Simulation summary

PET-MAD-S 1.6 (machine-learned potential) gives Ga10AlInP10As2 (P1) a formation energy per atom of -0.4 eV per atom.